Computed values

Within DFT (PBEsol), Sn2GeSeTe2 [P3m1] is found to have a bulk modulus B_0 of 43 GPa.